DFT results

According to PBEsol, ScIn2N3 (Immm) (remark: without LO-TO splitting) has a highest phonon wavenumber at q = 0 (without LO–TO splitting) of 518 1/cm. At the r²SCAN+rVV10 level, Sr$_2$TiRuO$_6$ (Fm$\bar{3}$m, no. 225) (remark: doubtful) shows a density of states N(E) averaged over approximately E$_F$ ± 0.4 eV of 0.230 states/eV per atom. According to LDA, the (001) surface of FeCo4Ni7 (P-1) (18.0 Å film) (remark: doubtful: it includes the strain energy of another functional's geometry) has a surface formation energy of 2.90 J/m^2. According to r2SCAN, a (110)-oriented Rh$_4$PdAl$_5$ surface (P4/mmm, no. 123) (film thickness 8.3 Å) has a mean nearest-neighbor separation of 2.536 Å, a distance between the top and bottom atomic planes of the slab of 6.473 Å and a shortest nearest-neighbor distance of 2.462 Å. According to PBE0, CaF2 (P42/mnm) has a K$_0$ of 68 GPa. Experiment gives CaF2 (fluorite, Fm-3m) a bulk modulus of 81 GPa. At the PBEsol level, Cd3ZnSe3Te (Cm) (remark: without LO-TO splitting) shows a highest phonon wavenumber at q = 0 (without LO–TO splitting) of 197 1/cm. At the LDA level, the neutral point defect Au$_\text{Pd}$ in Pd$_6$AuSn$_{12}$ (R$\bar{3}$, no. 148) (38-atom simulation cell) (remark: doubtful) shows a density of states N(E) averaged over approximately E$_F$ ± 0.4 eV of 0.477 states/eV per atom. According to MS-PBEl, the neutral point defect V$_\text{O}$ (6-fold site) in BaTa$_2$O$_6$ (P4/mmm, no. 123) (supercell size: 36 atoms, reference: pure elements) (remark: doubtful: it includes the strain energy of another functional's geometry) has a defect formation enthalpy ΔH$_f$ of 5.52 eV. According to HSE06, Tl$_2$ZrCl$_4$Br$_2$ (C2/m, no. 12) has a calculated energy gap of 4.16 eV. At the r²SCAN+rVV10 level, a (110)-oriented CoCu$_2$Al$_2$ surface (I4mm, no. 107) (film thickness 4.2 Å) shows a total magnetic moment per atom of 0.31 μ_B/atom. According to PBEsol, a (110) surface slab of InMnI$_3$ (film thickness ~8 Å, plane indexed on the ordered lattice, Br replacing the outermost I atoms) has an electron affinity χ of 4.38 eV. At the r²SCAN+rVV10 level, Mo$_4$Rh$_2$AlNi (P4/mmm, no. 123) (remark: doubtful: it includes the strain energy of another functional's geometry) shows an energy of mixing ΔE$_{mix}$ (reference states: Mo$_2$RhAl and Mo$_2$RhNi, both in space group P4/mmm) of -7.231 meV/atom. According to HSE06, the neutral point defect Si$_\text{Hf}$ in HfCoSi (Pnma, no. 62) (24-atom simulation cell) has a density of states N(E) averaged over approximately E$_F$ ± 0.4 eV of 0.462 states/eV per atom. At the HSE06 level, the point defect As$_\text{Sn}$ in Cu$_2$SnTe$_3$ (Cm, no. 8) (1 out of 5) shows a density of states N(E) averaged over approximately E$_F$ ± 0.4 eV of 0.170 states/eV per atom. At the r2SCAN level, the point defect As$_\text{Bi}$ in LaAu$_9$Bi$_2$ (C2/m, no. 12) (1 out of 6) shows a density of states N(E) averaged over approximately E$_F$ ± 0.4 eV of 0.389 states/eV per atom. At the DD-RSH-CAM level, Cs$_4$HgP$_2$ (R$\bar{3}$m, no. 166) shows a calculated widest DOS gap near the Fermi level E$_F$ of 1.917 eV and a calculated E$_{gap}$ (HOMO-LUMO) of 1.917 eV. According to WC, CsKPdH$_2$ (I4mm, no. 107) has an average electron effective mass of 0.39 m_e. At the r2SCAN level, a (100)-oriented Cs$_5$AuBr$_4$ surface (I4/mmm, no. 139) (film thickness 10.2 Å) shows a VBM depth below vacuum of 4.56 eV. At the PBEsol level, VIrRhCo (P2/m, no. 10) shows a K$_0$ of 304 GPa. At the vdW-DF2 level, a (100)-oriented CeCuOS surface (P4/nmm, no. 129) (film thickness 3.8 Å) shows a VBM depth below vacuum of 3.89 eV. According to r2SCAN, the point defect I$_\text{Se}$ in MgCd$_5$S$_5$Se (P3m1, no. 156) (1 out of 4) has a lattice parameter a of 4.186 Å, a unit-cell parameter c of 20.53 Å, an average of the 4 shortest interatomic distances from the doping site of 2.985 Å and a volumetric strain based on volume per atom of 1.799 %. At the r2SCAN level, a 2D sheet of W$_2$Se$_3$Te shows a calculated E$_{gap}$ (HOMO-LUMO) of 0.160 eV. At the WC level, the point defect Ta$_\text{Sc}$ (3-fold site) in Sc$_4$P$_3$Te (P6$_3$/mmc, no. 194) (with 12.5% tantalum) shows a density of states N(E) averaged over approximately E$_F$ ± 0.4 eV of 0.339 states/eV per atom. According to mBEEF, Ti$_2$In$_3$ (P4/m, no. 83) has a density of states N(E) averaged over approximately E$_F$ ± 0.2 eV of 0.602 states/eV per atom.